Simulation summary

According to PBE, Cu2CdTiSe4 [I-42m, No. 121] (remark: doubtful: it includes the strain energy of another functional's geometry) has an enthalpy of formation of -0.57 eV atom⁻¹.
According to PBEsol, Fe13Mn3 [P4/mmm, No. 123] (+0.75% biaxial strain in the (001) plane) has a volume of 10.8 Å3/atom.